DFT results

harmonic transition-state theory on RPBE//rev-vdW-DF2 predicts that the reaction WCl6* → WCl5* + Cl* on Si-terminated tetragonal WSi2(112) precovered with 14.5 Si per nm² (1.24 nm² cell) (remark: the layer rearranges into a lower form than its reference; the search may have missed a lower arrangement of the layer) has a log10 of the reactive sticking coefficient at 300 °C of 0.0.
harmonic transition-state theory on RPBE//rev-vdW-DF2 predicts that the reaction (CH3)3CNH2* → (CH3)3CNH* + H* on Mo(110) precovered with 1.8 CH2CHCHCH2 per nm² (1.12 nm² cell) (remark: the layer has a lower arrangement that the search missed; any barrier to entering the layer is left out; may be too fast, as any rise to the separated fragments isn't counted) has a log10 γ (reaction probability per gas-phase collision with the surface, no blocking by the layer, 300 °C) of -10.7.
harmonic transition-state theory on rev-vdW-DF2 predicts that the reaction Rh(cod)(Cp)* → Rh(Cp)* + cod* on Rh(211) precovered with 1.1 (Cp) per nm² (1.78 nm² cell, cod: 1,5-cyclooctadiene) (remark: this method missed its lab check on clean surfaces' barriers; DFT didn't follow the whole path; may be too fast, as any rise to the separated fragments isn't counted) has a log10 γ (reaction probability per gas-phase collision with the surface, no blocking by the layer, 300 °C) of 0.0.
harmonic transition-state theory on r2SCAN+rVV10//rev-vdW-DF2 predicts that N$_2$H$_4$* dissociating to NH$_2$NH* + H* on Ru(10-15) at 2.4 Me-amd/nm² (1.69 nm² cell, Me-amd: N,N'-dimethylacetamidinate) (remark: the same calculation in rev-vdW-DF2 missed its lab check on clean surfaces' barriers; the barrier may be too high, as the path starts above the reactants' lowest state; any barrier to entering the layer is left out) has a log10 γ (reaction probability per gas-phase collision with the surface, no blocking by the layer, 300 °C) of 0.0.
harmonic transition-state theory on optB88-vdW//rev-vdW-DF2 predicts that the decomposition of Co(CH$_2$CHCH$_2$)(CO)$_3$* to Co(CH$_2$CHCH)(CO)$_3$* + H* over Co/Si-terminated CoSi(100) in the presence of coadsorbed CH$_2$CHCH$_2$ (2.6 nm⁻²) (surface cell area 1.56 nm²) (remark: the same calculation in rev-vdW-DF2 missed its lab check on clean surfaces' barriers; any barrier to entering the layer is left out; may be too fast, as any rise to the separated fragments isn't counted) has a log10 γ (reaction probability per gas-phase collision with the surface, no blocking by the layer, 300 °C) of 0.0.
harmonic transition-state theory on RPBE//rev-vdW-DF2 gives the elementary step SiH$_3$CH$_3$* → CH$_3$* + SiH$_3$* on the Si-terminated tetragonal MoSi$_2$(112) slab bearing 4.0 N(CH$_3$)$_2$ species per nm² (surface cell area 1.24 nm²) (remark: the barrier may be too low, as DFT didn't follow the whole path) a log10 γ (reaction probability per gas-phase collision with the surface, no blocking by the layer, 300 °C) of -23.2.
harmonic transition-state theory on optB88-vdW//rev-vdW-DF2 gives H$_2$O* decomposition to OH* + H* over Ir(211) in the presence of coadsorbed ethylcyclopentadienyl (EtCp) at 1.6 nm⁻² (surface cell area 1.82 nm²) (remark: the same calculation in rev-vdW-DF2 missed its lab check on clean surfaces' barriers; any barrier to entering the layer is left out) a log10 γ (reaction probability per gas-phase collision with the surface, no blocking by the layer, 300 °C) of -0.7.
harmonic transition-state theory on rev-vdW-DF2 predicts that the reaction Ti(N(CH3)2)3(Cp)* → Ti(N(CH3)2)3* + (Cp)* on Si-terminated C54-TiSi2(111) precovered with 8.8 Cl per nm² (surface cell area 1.82 nm²) (remark: this method missed its lab check on clean surfaces' barriers; the surface itself rearranges; counts from the reactant's rearranged layer; may include a further rebuilding of the surface; a lower path may have been missed; may be too fast, as any rise to the separated fragments isn't counted) has a log10 γ (reaction probability per gas-phase collision with the surface, no blocking by the layer, 300 °C) of -13.9.
harmonic transition-state theory on rev-vdW-DF2 gives the reaction Ni(CH2CHCH2)(Cp)* → Ni(Cp)* + CH2CHCH2* on Al/Ni-terminated NiAl(110) precovered with 12.8 Al per nm² (surface cell area 0.94 nm²) (remark: this method missed its lab check on clean surfaces' barriers; the barrier may be far too high, as the path may not begin at the reactant's lowest pose; the surface itself rearranges; may be too fast, as any rise to the separated fragments isn't counted) a log10 of the reactive sticking coefficient at 300 °C of -1.3.
harmonic transition-state theory on rev-vdW-DF2 gives SiHCl$_3$* → SiHCl$_2$* + Cl* on F-precovered, Si-terminated TaSi$_2$(10-12) (15.7 F/nm²) (surface cell area 1.53 nm²) (remark: this method missed its lab check on clean surfaces' barriers; the layer has a lower arrangement that the search missed; the surface itself rearranges; counts from the reactant's rearranged layer; the top may be too high, as its layer is in a higher form than the reactant's; the search may have missed a lower arrangement of the layer; may include a further rebuilding of the surface; further bonds break past the saddle) a log10 γ (reaction probability per gas-phase collision with the surface, no blocking by the layer, 300 °C) of -24.2.
harmonic transition-state theory on rev-vdW-DF2 predicts that the reaction Al(CH3)3* → Al(CH3)2* + CH3* on Al-terminated γ-TiAl(110) precovered with 17.5 Al per nm² (1.37 nm² cell) (remark: this method missed its lab check on clean surfaces' barriers) has a log10 of the reactive sticking coefficient at 300 °C of 0.0.
harmonic transition-state theory on optB88-vdW//rev-vdW-DF2 gives the reaction AlH(CH3)2* → AlH(CH3)* + CH3* on Al/Ir-terminated IrAl(110) precovered with 9.8 F per nm² (1.02 nm² cell) (remark: the same calculation in rev-vdW-DF2 missed its lab check on clean surfaces' barriers; the layer has a lower arrangement that the search missed; the saddle has no imaginary mode on a rigid slab; the surface itself rearranges; the layer rearranges into a higher form than its reference, and a lower one may exist; the search may have missed a lower arrangement of the layer; may include a further rebuilding of the surface) a log10 γ (reaction probability per gas-phase collision with the surface, no blocking by the layer, 300 °C) of 0.0.
harmonic transition-state theory on optB88-vdW//rev-vdW-DF2 gives SiH$_3$N(CH$_3$)$_2$(ads) → SiH$_2$N(CH$_3$)$_2$(ads) + H(ads) on iPr-dad-precovered (0.6 nm⁻²) Ni/Si-terminated NiSi(111) (1.54 nm² cell, iPr-dad: 1,4-diisopropyl-1,4-diazabutadiene) (remark: the same calculation in rev-vdW-DF2 missed its lab check on clean surfaces' barriers; may be too fast, as any rise to the separated fragments isn't counted) a log10 γ (reaction probability per gas-phase collision with the surface, no blocking by the layer, 300 °C) of 0.0.
harmonic transition-state theory on rev-vdW-DF2 gives the reaction Ti(CH3)Cl3* → TiCl3* + CH3* on Al-terminated Al3Ti(110) precovered with 5.7 C2H5 per nm² (1.4 nm² cell) (remark: this method missed its lab check on clean surfaces' barriers; the program warned about an electronic state; the layer rearranges into a higher form than its reference, and a lower one may exist; a lower path may have been missed; only an estimate, as no saddle converged; may be too fast, as any rise to the separated fragments isn't counted) a log10 γ (reaction probability per gas-phase collision with the surface, no blocking by the layer, 300 °C) of -18.6.
harmonic transition-state theory on r2SCAN+rVV10//rev-vdW-DF2 predicts that the Si$_2$Cl$_6$* → SiCl$_2$SiCl$_3$* + Cl* step on Si-terminated NbSi$_2$(10-12) at a CH$_3$ precoverage of 6.5 nm⁻² (surface cell area 1.53 nm²) (remark: the same calculation in rev-vdW-DF2 missed its lab check on clean surfaces' barriers; the surface itself rearranges; the layer rearranges into a higher form than its reference, and a lower one may exist; may include a further rebuilding of the surface; any barrier to entering the layer is left out; no saddle, and the path may rise further; may be too fast, as any rise to the separated fragments isn't counted) has a log10 γ (reaction probability per gas-phase collision with the surface, no blocking by the layer, 300 °C) of -18.5.